Computed values

| formula | space group | functional | computed VBM–CBM gap [eV] | lab value |
|---|---|---|---|---|
| pyrochlore La2Hf2O7 | Fd-3m, cubic | r²SCAN0 | 7.1 | La2Hf2O7 (Fd-3m): band gap = 5.6 eV (film, photoconductivity) |